Relaxed structures from a DFT study of the aqueous cleavage of the Si-O bond of Si(CH2CH2CF3)(CH3)2-OSiH3 (a cluster model of a silylated oxide or low-k film) by water; 3 further explicit waters

They can include metastable forms and fragments. Learned potentials proposed many of the starting structures.

The reactants' complex (5 C, 3 F, 21 H, 5 O and 2 Si atoms, singlet), relaxed in B3LYP-D4 in a continuum of water:
36
pbc="F F F"
C 3.765 0.265 0.21
Si 1.978 -0.175 -0.056
C 1.772 -1.811 -0.912
C 1.115 1.207 -0.984
C -0.373 0.955 -1.248
C -1.056 2.099 -1.952
F -1.057 3.242 -1.224
F -2.363 1.828 -2.225
F -0.486 2.407 -3.141
O 1.223 -0.314 1.439
Si 1.058 0.576 2.82
O -1.049 -2.055 1.458
O -2.161 -2.327 -1.066
O -2.89 -0.101 2.036
O -3.888 -0.251 -0.52
H 4.284 0.35 -0.759
H 4.278 -0.508 0.805
H 3.868 1.229 0.735
H 0.709 -2.061 -1.053
H 2.25 -1.778 -1.906
H 2.244 -2.621 -0.332
H 1.651 1.356 -1.937
H 1.248 2.134 -0.4
H -0.527 0.067 -1.879
H -0.93 0.79 -0.312
H 2.371 1.121 3.241
H 0.52 -0.317 3.871
H 0.114 1.699 2.592
H -0.21 -1.56 1.374
H -2.185 -0.786 1.906
H -2.792 -1.57 -0.968
H -1.358 -2.197 0.531
H -2.414 0.725 2.209
H -3.572 -0.104 0.407
H -3.599 0.534 -1.009
H -1.537 -2.046 -1.751

The products' complex (5 C, 3 F, 21 H, 5 O and 2 Si atoms, singlet), relaxed in B3LYP-D4 in a continuum of water:
36
pbc="F F F"
C 3.258 -0.331 -0.422
Si 1.764 0.368 0.446
C 2.234 1.555 1.799
C 0.642 1.179 -0.825
C -0.668 1.722 -0.246
C -1.567 2.36 -1.272
F -2.723 2.813 -0.729
F -1.932 1.502 -2.264
F -0.998 3.422 -1.892
O -0.305 -2.469 -0.606
Si 0.452 -3.153 -1.91
O -1.057 -0.186 2.955
O -3.355 -0.378 1.501
O -2.632 -1.289 -0.95
O 0.91 -0.865 1.202
H 3.828 0.474 -0.917
H 2.967 -1.061 -1.194
H 3.929 -0.836 0.292
H 2.869 1.059 2.552
H 2.8 2.405 1.384
H 1.344 1.954 2.311
H 0.429 0.433 -1.61
H 1.214 1.989 -1.308
H -0.485 2.491 0.521
H -1.26 0.926 0.228
H 1.726 -3.715 -1.409
H 0.731 -2.14 -2.96
H -0.38 -4.232 -2.501
H -1.02 -0.803 3.701
H -0.314 -0.455 2.356
H -3.732 0.514 1.467
H -2.534 -0.289 2.051
H -2.511 -0.516 -1.521
H -2.91 -0.919 -0.07
H -1.194 -2.017 -0.746
H 0.479 -1.513 0.589

An intermediate (5 C, 3 F, 21 H, 5 O and 2 Si atoms, singlet), relaxed in B3LYP-D4 in a continuum of water:
36
pbc="F F F"
C -1.18 0.153 -2.129
Si -0.223 0.625 -0.577
C 0.415 2.41 -0.443
C 1.498 -0.152 -1.086
C 2.648 0.047 -0.095
C 3.939 -0.615 -0.498
F 4.424 -0.17 -1.683
F 4.929 -0.421 0.411
F 3.822 -1.968 -0.631
O -1.768 1.081 0.33
Si -2.096 2.064 1.588
O -0.232 -0.703 0.771
O 1.233 -2.925 0.903
O -3.869 -0.568 -0.047
O -2.376 -1.667 1.974
H -0.526 0.128 -3.015
H -1.604 -0.859 -2.007
H -2.018 0.839 -2.326
H 0.785 2.614 0.578
H 1.259 2.588 -1.128
H -0.374 3.148 -0.657
H 1.374 -1.226 -1.307
H 1.758 0.333 -2.042
H 2.885 1.114 0.038
H 2.411 -0.354 0.903
H -2.239 3.487 1.174
H -1.04 2.007 2.637
H -3.382 1.647 2.21
H -1.067 -0.964 1.266
H 0.364 -1.505 0.741
H 2.064 -2.875 0.403
H 0.757 -3.676 0.514
H -3.76 -1.062 -0.874
H -3.112 0.076 -0.032
H -2.639 -1.261 2.814
H -3.064 -1.388 1.321

A reactant or product on its own (5 C, 3 F, 11 H, 1 O and 1 Si atoms, singlet), relaxed in B3LYP-D4 in a continuum of water:
21
pbc="F F F"
C -0.767 -1.998 -1.809
Si -0.803 -0.851 -0.347
C -0.671 -1.765 1.274
O -2.287 -0.069 -0.435
C 0.578 0.419 -0.479
C 0.55 1.48 0.625
C 1.667 2.489 0.538
F 1.593 3.411 1.531
F 1.665 3.185 -0.625
F 2.897 1.926 0.637
H 0.187 -2.55 -1.843
H -0.873 -1.442 -2.755
H -1.585 -2.735 -1.749
H -1.47 -2.518 1.369
H 0.3 -2.285 1.345
H -0.748 -1.075 2.13
H -2.522 0.528 0.291
H 0.511 0.897 -1.471
H 1.535 -0.132 -0.457
H 0.628 1.025 1.625
H -0.386 2.059 0.603
